First-principles data

[optB88-vdW] Al₅Cu₂Ni₂Ru, slab model of the (110) surface, thickness: approx. 8 Å, indexing: ordered cell, substitution: Ti for outermost Al: work function = 4.45 eV